First-principles data

orthorhombic LaNb$_{2}$O$_{6}$ (lanthanum niobium oxide) in Pnma / DFT (r2SCAN) / mean atomic volume: 13.2 Å³ per atom